Simulation summary

[r2SCAN+rVV10] Ge₂TeS₆ (P1): magnetic moment = 0.00 μB per atom
[r2SCAN+rVV10] AgC2Sb (C2/m): magnetic moment = 0.00 μB per atom
[r2SCAN+U+rVV10] VSeF2 (P-1) (remark: the magnetic order is undecided): magnetic moment = 0.00 μB per atom
[PBEsol] RhSc₃B₂ (Pbcm): magnetic moment = 0.00 μB per atom
[r2SCAN+rVV10] BaBe₂BO₃F₃ (P6₃): magnetic moment = 0.00 μB per atom
[r²SCAN] TaRh6Sb (I4/mmm): magnetic moment = 0.00 μB per atom
[r2SCAN+rVV10] CdBi₂O₂F₄ (I4mm): magnetic moment = 0.00 μB per atom
[r²SCAN] Mn₄TaSc (R3m): magnetic moment = 0.69 μB per atom